YMn2Ga2C [P4/mmm] by HISS => average DOS within approximately ±0.2 eV of the Fermi level 0.299 states/eV per atom, spin polarization ratio near the Fermi energy -10.92 %, max. atomic spin moment m_s 3.510 μ_B
NbZrW [Imma] by HSE06 => average DOS within approximately ±0.2 eV of the Fermi level 0.604 states/eV per atom, arithmetic mean of the Voigt and Reuss shear moduli 59.69 GPa, aggregate Young's modulus Y (VRH) 160.7 GPa, ν (Hill average) 0.346, polycrystalline longitudinal elastic wave velocity v_l 4.880 km s⁻¹, transverse sound velocity v_t of the polycrystalline aggregate 2.367 km s⁻¹
Y2PTe [R-3m] by optB88-vdW => cell volume per atom 25.8 Å³/atom
tetragonal RbCsS [P4/nmm, tetragonal] by RS-DDH => calculated bandgap energy 3.58 eV
orthorhombic TaRuN2 [Pmma, orthorhombic] by HSE06 (remark: doubtful: it includes the strain energy of another functional's geometry) => E_f -0.35 eV atom⁻¹
trigonal Nb4Ru3Mo2 [P-3m1, trigonal] by HISS+SOC (remark: doubtful: the average over energy may be far from the value at the Fermi level itself, and can even change the other way) => average DOS within approximately ±0.2 eV of the Fermi level 0.525 states/eV per atom
L12 Ni3Al by EAM (force field) => cell volume per atom 11.0 Å³/atom
trigonal VWN [P31m, trigonal] by HSEsol => calculated bandgap energy 0.00 eV
hexagonal Li10N3Br [P-6m2, hexagonal], +1% isotropic strain within the (0001) plane by DSH => calculated bandgap energy 3.13 eV
cubic MgGeF6 [Fm-3m, cubic] by SOGGA => E_f -2.88 eV atom⁻¹
CdAt2 [R-3m], at 0.5 GPa by r2SCAN+D3(BJ) => cell volume per atom 38.1 Å³/atom
rhombohedral Mg2Zn3S2Te3 [R3m, rhombohedral] by PBEsol => elastic stiffness constant C13 31.41 GPa, elastic stiffness constant C33 93.06 GPa, elastic stiffness constant C44 15.14 GPa, ν (Hill average) 0.329, polycrystalline longitudinal elastic wave velocity v_l 4.154 km s⁻¹, transverse sound velocity v_t of the polycrystalline aggregate 2.099 km s⁻¹
tetragonal Rh4NiPtAl6 [I4/mmm, tetragonal] by OFR2 (remark: doubtful: it includes the strain energy of another functional's geometry) => mixing enthalpy with respect to P4/mmm Rh2NiAl3 and P4/mmm Rh2PtAl3 -1.224 meV/atom
monoclinic LaY4Ta2O12 [Cm, monoclinic] by HSE06 => E_f -3.45 eV atom⁻¹
Ba4SnSiSe8 [Pm] by mTASK => calculated minimum direct energy gap 2.829 eV
tetragonal RhPt [P4/mmm, tetragonal] by vdW-DF-cx => minimum optical phonon frequency ω_min at the Γ point (imaginary modes negative) 162.8 cm⁻¹
rock-salt MgO, uniaxial strain ε = -2% along [001] by AM05 => calculated bandgap energy 4.92 eV; vs experiment: unstrained MgO (Fm-3m): band gap 7.7 eV (direct, optical)
cubic Ti3CrN4 [Pm-3m, cubic] by PBEsol => ν (Hill average) 0.240, polycrystalline longitudinal elastic wave velocity v_l 9.680 km s⁻¹, transverse sound velocity v_t of the polycrystalline aggregate 5.660 km s⁻¹, elastic Debye temperature θ_D 895.4 K
hexagonal Li3P [P63/mmc, hexagonal], at 3 GPa by PBEsol => minimum optical phonon frequency ω_min at the Γ point (imaginary modes negative) 131.6 cm⁻¹
tetragonal NbRu2Pt [P4/mmm, tetragonal] by PET-MAD-S 1.6 (machine-learned potential) (remark: without LO-TO splitting) => top zone-centre optical mode 206 cm⁻¹
monoclinic Au2HgSiS3Te [Cm, monoclinic] by r2SCAN+D3(BJ)-ATM (remark: doubtful: it relaxed to a cell whose proportions differ from the given one's by over 8%) => E_f -0.24 eV atom⁻¹
scheelite-type SrMoO4 [I41/a, tetragonal], -0.75% isotropic strain within the (001) plane by PBEsol => strain energy E_s 0.727 meV/atom, average in-plane stress (σ_xx + σ_yy)/2 (tensile > 0) -1.096 GPa
tetragonal Hf3Si2 [P4/mbm, tetragonal], -3% isotropic strain within the (110) plane by LAK => calculated bandgap energy 0.00 eV
rhombohedral SrMgSSe [R3m, rhombohedral] by PET-OMat-S (machine-learned potential) => cell volume per atom 24.1 Å³/atom